Calculated properties

Al3Os2 in I4/mmm; RPBE (remark: not checked against measurements); squared Drude plasma frequency (ħω_p)² along a 23.8 eV²; squared Drude plasma frequency (ħω_p)² along c 5.69 eV²
amorphous Ga2O3, O atom (neighbours Ga at 1.86 Å (which has 5 O), Ga at 1.89 Å (4 O), Ga at 1.91 Å (5 O); 2.31 Å from the defect) at an O vacancy (charge +2; the missing O was bonded to 4 Ga; nearest metals Ga at 1.9 Å, Ga at 2.1 Å, Ga at 2.4 Å, Ga at 2.6 Å and Ga at 3.1 Å), 1 eV broadening, energy scale calibrated to ZnO's measured peak; r²SCAN with a full core hole (remark: such values missed their lab check; a learned potential made the glass); O K-edge absorption threshold (taken at a cross-section of 0.25 Mb) 533.09 eV; centre of gravity of the oxygen K-edge X-ray absorption spectrum over 528–548 eV 539.00 eV; O K-edge XANES peak energy (peak 1 of 2) 534.8 eV; hν at the 2nd of 2 O K-edge absorption maxima 538.2 eV
CaF2-type platinum dialuminide, crystal structure from r2SCAN; LAK; ρλ at constant λ 8.19 ×10⁻¹⁶ Ω m²
bare Co(0001) slab, C atom (in C4H9S; bonded to 3 H and C) of reacted BuSH (split into C4H9S (on Co) and H (on Co)), adsorbed at a surface density of 1.19 × 10¹⁴ per cm²; r²SCAN on r²SCAN+rVV10 geometries (remark: other products may be lower; the hole is probably overscreened in this small cell); atoms-in-molecules (AIM) charge on C with the core vacancy present and its charge counted -1.11 e; Bader electrons gained by the adsorbate upon core-hole creation (overestimates the charge transfer) 0.38
Si(111), with one H on each top Si atom, etch step (*Si)Ge(OH)3 + HF(g) → *SiH + GeF(OH)3(g) (HF breaking the last Ge-Si back bond), 1.15 nm² cell; r²SCAN+rVV10 (remark: this method missed its lab check on barriers); activation barrier relative to the adsorbed reactants 1.96 eV; transition-state energy relative to the separated reactants 1.34 eV; backward barrier from the surface-bound products 1.64 eV
O-site N in amorphous In-Ga mixed oxide ([In]:[Ga] = 1:1), O site, pre-defect bonds 1.84/1.84 Å to Ga and 2.18 Å to In, EF = EC, vs. ½N2 and ½O2; HISS (remark: a learned potential made the glass; not checked against measurements, and a related check on crystals missed; a single hole may be bound too weakly; one site in one model); E_form, charge state 0 4.62 eV
trinickel silicide in Pm-3m, random distribution of nickel vacancies, 8% of Ni sites, equivalent to 5.8 per 100 total lattice sites, no thermal vibrations, isotropic average; PBEsol + Kubo-Greenwood (remark: not checked against measurements; the extrapolation to zero broadening is over 20% unsure; may be somewhat high, as the method gives the perfect crystal a resistivity too; the host has few or slow carriers, so it may be off severalfold); residual resistivity ρ0 193 μΩ-cm; concentration-normalised residual resistivity of the defects 33 μΩ cm per % of sites
Ag5Sr in P6/mmm; r²SCAN (remark: not checked against measurements); combined area of the spin-up and spin-down Fermi surfaces 25.8 Å⁻²; ⟨vF⟩ 10.3 ×10⁵ m/s; g(EF), electronic density of states per atom at the Fermi level 0.358 states/(eV atom)
Au grown pseudomorphically on the clean TiC(100) surface; rev-vdW-DF2 (remark: the same calculation in r2SCAN+rVV10 missed its lab check on wetting); wetting energy per atom for monolayer 1 (relative to unstrained bulk metal, negative if wetting is favorable) 0.39 eV; ΔEf (ML 2) per atom vs. unstrained bulk metal -0.44 eV; ΔEf (ML 3) per atom vs. unstrained bulk metal 0.08 eV; formation energy of the first monolayer per unit area, from the bulk metal and the bare substrate 0.67 J m⁻²; cohesive energy per atom of the first monolayer on the substrate, including film–substrate bonding, vs. free atoms (positive = bound) 2.98 eV
TiHI3 on Al-terminated γ-TiAl(110); rev-vdW-DF2; nearest-neighbor distance from adsorbate Ti to surface Ti 2.75 Å; minimum adsorbate–surface Ti–Al distance 2.79 Å; minimum adsorbate–surface H–Al distance 1.73 Å; minimum adsorbate–surface I–Al distance 2.72 Å; Ti-H bond length of the adsorbed species 1.83 Å; d_max(Ti-I) within the adsorbate 2.90 Å
gaseous Mo(iPrCp)H⁺, cation of: hydrido(isopropylcyclopentadienyl)molybdenum; ωB97M-V//ωB97X-D3(BJ) (remark: a ground state's spin is unsure); multiplicity of the electronic ground state 4
Cu2O(100) with 5.6 bridging OH per nm² (a model of copper's native oxide), reaction O-H* + Mo(NtBu)2(NMe2)2 → O-Mo(NtBu)2(NMe2)* + HNMe2 (Mo(NtBu)2(NMe2)2 = bis(tert-butylimido)bis(dimethylamido)molybdenum), 1.43 nm² cell, gas at 10 Pa; transition-state theory on HSE06-D3(BJ)//r²SCAN+rVV10 (remark: r2SCAN+rVV10 missed its lab check on sticking probabilities); kB T² d ln k/dT for the reaction from the adsorbed state at 250 °C 0.32 eV; log10 of the forward rate constant from the adsorbed state (s⁻¹) at 250 °C 7.7; log kb (base 10, backward reaction, s⁻¹) at 250 °C 5.0; log10 γ (γ = reaction probability per collision) at 250 °C -0.3
a-In–Ga–Zn–O with cation ratio In:Ga:Zn = 2:1:1, O atom (bonded to 1 In and 2 Ga; 3.51 Å from the defect) at an O vacancy (charge 0; the missing O was bonded to 1 In and 2 Ga; nearest metals Ga at 1.6 Å, Ga at 1.6 Å, In at 2.1 Å, Zn at 3.2 Å and In at 3.2 Å); LAK on r²SCAN geometries (remark: such values missed their lab check; a learned potential made the glass); C_Q (e²qQ/h) of ¹⁷O 4.43 MHz
Si-O bond breaking by HF (aqueous, SiO_xN_y cluster model Si(NH2)(OH)2-OSiH3), 1 M etchant, 3 more waters treated explicitly, associative channel; LC-ωPBE-D3(BJ)/SMD//B3LYP-D4 (remark: this method missed its lab check); relative free energy ΔG of the adduct INT3 at 25 °C with the separated reactants as reference 18.9 kJ/mol; relative Gibbs energy of TS4 (Si-O bond breaking, 25 °C, separated reactants set to zero) 24.0 kJ/mol; free energy of the product complex with respect to the isolated reactants at 25 °C -29.1 kJ/mol
Ce-substituted Pca2₁ Hf0.5Zr0.5O2, 6.25% of cation sites, biaxially strained (-1%) (001) film, single Hf15Zr15Ce2O64 SQS, coherent polarization reversal by exchange of the polar and nonpolar spacer layers; HSE06 on r²SCAN+rVV10 geometries; theoretical band gap (at the transition state) 4.23 eV
C in Fd-3m, La on C's site; DD-RSH-CAM; shortest La–C bond length, q = +2 1.92 Å; La dopant offset from the lattice site at q = +2 0.31 Å; shortest La–C bond length, q = +1 1.89 Å; La dopant offset from the lattice site at q = +1 0.33 Å; shortest La–C bond length, q = 0 1.95 Å; La dopant offset from the lattice site at q = 0 0.22 Å
Al(N(CH3)2)Br2 adsorbed on Al/Sc-terminated Al3Sc(111); optB88-vdW//rev-vdW-DF2 (remark: the same calculation in rev-vdW-DF2 missed its lab check on binding energies); ΔG_ads (harmonic approximation, 200 °C, 10 Pa) -0.70 eV; ΔG_ads (harmonic approximation, 300 °C, 10 Pa) -0.41 eV; ΔG_ads (harmonic approximation, 400 °C, 10 Pa) -0.12 eV
isolated Mo adatom on free-standing 1H-phase monolayer MoS2 with one S vacancy in the top surface, strained biaxially by +2% (tensile); rev-vdW-DF2 on r²SCAN+rVV10 geometries (remark: the same calculation in r2SCAN+rVV10 missed its lab check; the top is a crossing of two electronic states); ETS (through-sheet penetration, free atom = 0) -1.76 eV; ΔETS for passing through the sheet (ref. adatom on pristine sheet) 0.15 eV
gas-phase abstraction Rh(Me-amd)(CO)2 + H → Rh(CH3NC(CH3)NCH2)(CO)2 + H2, Me-amd: N,N'-dimethylacetamidinate; transition-state theory with Eckart tunneling on PBE0-D3(BJ)//ωB97X-D3(BJ) (remark: not checked against measurements); log10 rate constant (cm3 molecule-1 s-1, 100 °C, high-P limit) -11.2; log10 rate constant (cm3 molecule-1 s-1, 200 °C, high-P limit) -11.1; log10 rate constant (cm3 molecule-1 s-1, 300 °C, high-P limit) -11.0; log10 rate constant (cm3 molecule-1 s-1, 400 °C, high-P limit) -10.9
hafnon (hafnium silicate), substitutional arsenic on the hafnium site; G0W0@r²SCAN + r²SCAN relaxation energies (remark: may be too deep; the host's gap may be too narrow; not converged with the cell's size; not checked against measurements); (-1/-2) double acceptor level above the valence band 6.79 eV; (-2/-3) triple acceptor level above the valence band 6.82 eV
CH3N(ads) on the mixed Si–Ti termination of C54-TiSi2(131) (unit cell edges a < b < c); r²SCAN+rVV10//rev-vdW-DF2 (remark: the same calculation in rev-vdW-DF2 missed its lab check); reaction energy to form it from the gases CH4, NH3 and H2 -0.33 eV
adsorbate-free Mo(110), one impact of a neutral 15 eV Ar atom, impact along the surface normal, target point offset 0.1 Å from the center of the largest top-layer opening, initial lateral distances 1.56 and 1.72 Å to top Mo atoms, substrate temperature 0 K, depths referenced to the highest host atom, positive inward; r²SCAN molecular dynamics (remark: one trajectory, not a mean); distance from the impinging particle to its closest neighbor after 49.9 fs of simulation time 1.92 Å; distance from the impinging particle to its closest neighbor after 77.5 fs of simulation time 2.74 Å; distance from the impinging particle to its closest neighbor after 96.1 fs of simulation time 3.20 Å; distance from the impinging particle to its closest neighbor after 113.1 fs of simulation time 3.58 Å; distance from the impinging particle to its closest neighbor after 129.8 fs of simulation time 3.99 Å; distance from the impinging particle to its closest neighbor after 146.4 fs of simulation time 4.47 Å
one N atom filling a single Si vacancy in the uppermost plane of the Co/Si-terminated CoSi (100) facet, nitrogen relaxes away from the ideal site; RPBE on rescaled rev-vdW-DF2 geometries (remark: the same calculation in rev-vdW-DF2 missed its lab check on pure metals); E_segr from a like site at 4.4 Å depth to this site (negative if exothermic) -1.72 eV
the gas-phase reaction Sc(vinyl)Cl2 → ScCl2 + vinyl; a collision-limit estimate on ωB97M-V//PBE0-D3(BJ) (remark: not checked against measurements); log10 of an upper bound on the high-pressure rate constant in s⁻¹ at 200 °C -18.5; log10 of an upper bound on the high-pressure rate constant in s⁻¹ at 300 °C -12.1; log10 of an upper bound on the high-pressure rate constant in s⁻¹ at 400 °C -7.5
the aqueous cleavage of the Si-Si bond of Si(OH)3-SiH3 (a cluster model of silicon) by HF2⁻ with NH4⁺, 3 further explicit waters, etchant at 1 mol/L, its parts already together, associative path; r²SCAN-D4/SMD//B3LYP-D4 (remark: this method missed its lab check); Δ‡G at 25 °C (greatest increase from the reactants or any preceding local minimum) 71.6 kJ/mol; decadic logarithm of the Eyring–Polanyi rate per bond in s⁻¹ at 25 °C with the pre-formed etchant complex at 1 mol dm⁻³ 0.3
vacuum-separated ZrO2 (101) slab containing 8 cation planes and constructed from the non-centrosymmetric orthorhombic structure (space group Pca2_1), polar along c, each face carrying 4 H2O per 37 Å² surface cell; r²SCAN+rVV10 (remark: not checked against measurements; includes the effect of the field from its faces' net charge; it may have no barrier to the lower form; only metastable); half the slab's total excess 2D stress along the 5.06 Å lattice vector (tensile positive) -1.41 N/m; excess stress per surface transverse to the 5.06 Å cell edge (positive values tensile) -0.63 N/m; per-face excess shear stress magnitude along the 5.06 Å cell vector 0.41 N/m
gaseous TaF5(PMe3)⁺, doublet, in loosely held pieces, cation of: pentafluoro(trimethylphosphine)tantalum; ωB97X-D3(BJ); zero-point vibrational energy (ZPVE) 3.410 eV
RuAl in Pm-3m, Ru vacancy; r²SCAN (remark: this method missed its lab check on diffusion in compounds; uses lower magnetic states in which it wasn't relaxed); migration energy barrier 2.06 eV; Ea of diffusion including the defect formation energy, stoichiometric compound at 300 °C 3.60 eV
the reaction SiF4* → SiF3* + F* on Ir(111); r²SCAN+rVV10//rev-vdW-DF2 (remark: not checked against measurements); reaction energy for separately adsorbed reactants and products 0.39 eV
TiCl4/Pt(111), clean surface, molecular adsorption, coverage 0.94 nm⁻²; r²SCAN+rVV10 (remark: the program warned about an electronic state); shortest Ti-Pt bond length between adsorbate and surface 2.36 Å; shortest Cl-Pt bond length between adsorbate and surface 2.39 Å; maximum adsorption-induced Ti–Cl bond length change 0.255 Å
F⁻ + CHI⁺ ion-pair channel of gas-phase CHFI under electron impact; ωB97M-V//ωB97X-D3(BJ) (remark: not checked against measurements); minimum energy thermochemically required for the reaction at 0 K 10.15 eV
vacuum-separated HfO2 (100) slab containing 2 cation planes and constructed from the non-centrosymmetric orthorhombic structure (space group Pca2_1), polar along c, each face carrying 2 H2O per 25 Å² surface cell; r²SCAN+rVV10 (remark: not checked against measurements); relative polar displacement (film center/bulk, along P_bulk) 99 %; in-plane polar displacement of cations relative to anions at the film centre (magnitude) 0.285 Å; absolute out-of-plane polar displacement of the cations with respect to the anions at mid-film 0.000 Å